First-principles data

Compound & Space group & Functional & Mean density of states in a window of roughly ±0.2 eV centred on E$_{F}$ [states/eV per atom] \\
\hline
Pt2NiAl3 & P4/mmm & r²SCAN & 0.337 \\